First-principles data

At the HSE06 hybrid DFT level, ScPt4Au (space group F-43m) shows a volume of 17 Å³ per atom.

According to DFT (PBEsol), a (110) thin film of GaNiSc₂ (about 9 Å thick (on the ordered crystal's own axes), with Cu for the outermost Ni) has a theoretical band gap of 0.0 eV.